Calculated properties

## Ca3Rh (Pnma)
r2SCAN meta-GGA results
minimum Ca–Rh interatomic distance: 2.80 Å